Calculated properties

Q: What does RPBE on r2SCAN geometries give for the recoil ejection of F from the surface of bare p(2×2) buckled-dimer (100) surface of silicon modified by adding 8.5 fluorine atoms per square nanometer (fluorine at the very top of the slab, attached through 1 F–Si bond, recoiling perpendicularly outward, 0 K, 1.18 nm² cell) (remark: the same calculation in r2SCAN missed its lab check on differences between elements' cohesive energies)?
A: The ΔE for removal of neutral F to infinity (all atoms frozen) is 5.47 eV.

Q: What does RPBE on r2SCAN geometries give for the recoil ejection of O from the surface of alpha-cristobalite SiO₂ (101) (fluorine coverage: 4.9 atoms/nm²) (kick 50° from the outward normal at a random open azimuth to the O atom, which has 2 O-Si bonds to the surface and lies 1.42 Å below the highest atom, 1.63 nm² cell at 0 K) (remark: not checked against measurements)?
A: The ΔE for removal of neutral O to infinity (all atoms frozen) is 8.74 eV.

Q: What does PBEsol on r2SCAN geometries give for the recoil ejection of SiF from the surface of Si0.5Ge0.5(100)-(2×1), with one H on each dimer atom, then modified (H replaced by F: 3.3 per nm²) (recoil group: whole SiF, direction: outward normal, Si-Ge bonds to surface: 3, depth of group's Si below highest atom: 1.52 Å, cell: 1.22 nm², temperature: 0 K) (remark: not checked against measurements)?
A: The unrelaxed removal energy of neutral SiF (all atoms fixed) is 5.80 eV.